Formula; System; Functional; Remark; Result
hydroxylated monoclinic HfO2(-111) slab carrying 2.3 bridging and 2.3 terminal OH groups per square nanometer; band of the O-H stretch of hydrogen-bonded OH bonded to two Hf (2 modes per cell) at the reacting site before the step O-H* + Si2Cl6 → O-Si(SiCl3)Cl2* + HCl (SiCl3 = trichlorosilyl), in-plane cell area of 1.3 nm²; rev-vdW-DF2; -; mean length of the bonds involved in the stretch 1.012 Å
α-cristobalite SiO2(101) slab bearing 4.9 single silanols (≡Si-OH) per square nanometer of surface; "band of the Hf-O stretch of O bonded to C and Hf (mixed with the O-C stretch of CH3 bonded to O; 2 modes per cell) at the reacting site before the step O-Hf(OMe)3* + H2S → O-Hf(OMe)2(SH)* + MeOH (earlier: Hf(OMe)4 monomer binds at O-H and loses OMe as MeOH), in-plane cell area of 1.6 nm²"; r2SCAN+rVV10; -; "mean length of the bonds involved in the stretch 1.953 Å; axial component of the bond's Cartesian interatomic force constant 20.1 eV/Å²"
otherwise H-covered Si(110); band of the Si-Cl stretch of Cl bonded to Si (one mode per cell) at the reacting site after the step SnCl4(g) → SnCl3* + Cl* (at two bonded surface atoms (bare Si and bare Si)), 1.3 nm² cell; DFT-PBEsol; the product may have lower forms; mean length of the bonds involved in the stretch 2.083 Å
β-Si3N4(10-10) with 4.5 NH2 and 4.5 NH per nm²; band of the free N-H stretch of hydrogen-bonded NH2 bonded to Hf and Si (one mode per cell) at the reacting site after the step N-H* + Hf(NMe2)4 → N-Hf(NMe2)3* + HNMe2, 1.3 nm² cell; rev-vdW-DF2; the product may have lower forms; mean length of the bonds involved in the stretch 1.029 Å
amorphous InGaZnO4 with 6.9 OH per nm²; "band of the C-N stretch of NH bonded to C and Si (mixed with the rock of CH3 bonded to C; Si-N stretch of NH bonded to C and Si; one mode per cell) at the reacting site before the step O-H* + O-SiH2(NHtBu)* → (O)2SiH2* + tBuNH2 (earlier: SiH2(NHtBu)2 binds at O-H and loses NHtBu as tBuNH2), 1.2 nm² cell"; DFT-PBEsol; one small patch, and a learned potential made the glass; mean length of the bonds involved in the stretch 1.483 Å
bare Ru(0001); band of the symmetric Ru-F stretch of F bonded to three Ru (one mode per cell) at the reacting site after the step WF6 → WF5* + F*, 1.0 nm² cell; rev-vdW-DF2; the product may have lower forms; mean length of the bonds involved in the stretch 2.255 Å